Simulation summary

Formula & Symmetry & Case & Functional & Remark & Result \\
\hline
PtCu₃ & I4/mmm & - & r2SCAN & - & volume 12.5 Å³/atom \\
ordered GaP₀.₃₇₅As₀.₆₂₅ & P2 & neutral arsenic self-interstitial, 32-atom cell & r2SCAN & - & net spin moment of the cell 1 μB; largest spin moment on one atom 0.169 μB \\
ordered Rb₀.₈K₀.₂F(100) & I4/mmm & 3.9 Å film & HISS+SOC & doubtful: it includes the strain energy of another functional's geometry & surface energy 0.30 J/m2 \\
LaBiAl₂O₆ & Imm2 & phosphorus at the oxygen position (site 2 of 3), 2.78% P & HSE06 & - & calculated widest gap near the Fermi level 1.527 eV; calculated gap between filled and empty levels 0.870 eV; net spin moment of the cell 1 μB; largest spin moment on one atom 0.223 μB \\
Ti3Ru4Zn & R-3m & (11-20) surface, 10.7 Å film & PBEsol & - & work function 4.63 eV \\
AgHg₂BSe₄(100) & I4̄ & 14.4 Å film & HSE12 & - & calculated band gap 1.12 eV \\
CaRu₂GeAs(100) & I4mm & 4.2 Å film & vdW-DF3-opt2 & - & work function 4.47 eV \\
Bi₃Te₂S & P3̄m1 & silicon at the bismuth position (next to 3 Bi), 1 in 18 & r²SCAN+D3(BJ) & doubtful: the moment doesn't fit the electron count, so bands are partly filled on this k-mesh & net spin moment of the cell 0.556 μB; largest spin moment on one atom 0.098 μB \\
Ag4Zn5Al & P4/mmm & (110) surface, 7.9 Å film & HSE06 & - & density of states within about 0.2 eV of the Fermi level 0.261 states/eV per atom \\
InSbSTe₂ & Pm & 2D form, 1 layer & rVV10 & - & energy of formation -0.20 eV/atom \\
PtPdSi & Cm & neutral vacancy on the platinum sublattice (4-fold site), 27-atom cell, from the pure elements & PBEsol & - & defect formation energy 1.29 eV \\
La₅NS₄(112̄0) & R3̄m & 6.0 Å film & HISS & - & density of states within about 0.2 eV of the Fermi level 0.418 states/eV per atom \\
Be₂Ru & P6₃/mmc & - & MS-PBEl & - & density of states within about 0.4 eV of the Fermi level 0.608 states/eV per atom \\
CdHg₂Se₃ & Cc & antimony at the cadmium position, 16.7% Sb & r2SCAN & - & lattice constant a 7.593 Å; lattice constant b 13.05 Å; lattice constant c 7.623 Å; mean distance from the doped site to its 4 nearest neighbours 2.778 Å; change in volume per atom 1.346 % \\
Cs₂TaBrI₅ & I4mm & selenium at the bromine position, 1 in 4 & r2SCAN & - & lattice constant a 8.214 Å; lattice constant c 11.48 Å; mean distance from the doped site to its nearest neighbour 2.318 Å; change in volume per atom 0.172 % \\
B8 AlAs & - & - & LDA & - & density of states within about 0.4 eV of the Fermi level 0.233 states/eV per atom \\
CaYRh4Sn2 & P-6m2 & (11-20) surface, 11.1 Å film & PET-OMat-S (machine-learned potential) & - & surface energy 1.11 J/m2 \\
scheelite-type ScVO₄ & I4₁/a & titanium at the vanadium position, 1 in 8 & r2SCAN & - & net spin moment of the cell 1 μB; largest spin moment on one atom 0.119 μB \\
TaTi₂Cr₃P₃ & Amm2 & - & PBEsol & - & density of states within about 0.4 eV of the Fermi level 0.425 states/eV per atom; shear modulus (Hill average) 146.5 GPa; Young's modulus (Hill average) 364.6 GPa; highest zone-centre vibration of the computed cell 463.7 cm⁻¹; energy of mixing from TaCrP and TiCrP in the P-62m structure -25.90 meV/atom; Poisson's ratio (Hill average) 0.244 \\
HfTiN(001) & C2/m & 19.4 Å film & HSE06 & doubtful: it includes the strain energy of another functional's geometry & surface energy 1.91 J/m2 \\
VMoTaO₆(100) & P4̄2₁m & 7.1 Å film & PBEsol & doubtful & surface energy 1.44 J/m2 \\
Nb₅Se₄ & I4/m & platinum at the niobium position (12-fold site), 6.67% Pt & r2SCAN & - & density of states within about 0.4 eV of the Fermi level 0.507 states/eV per atom \\
ordered Mg₀.₂₅Cd₀.₇₅S₀.₇₅Te₀.₂₅ & Cm & arsenic at the tellurium position (next to 3 Cd and 1 Mg), 1 in 4 & HSE06 & doubtful: it includes the strain energy of another functional's geometry & substitution energy 1.68 eV \\
La₂Ni₄AuSb₃ & P4̄m2 & neutral vacancy on the nickel sublattice (site 1 of 3), 30-atom cell & PBEsol & - & density of states within about 0.4 eV of the Fermi level 0.593 states/eV per atom \\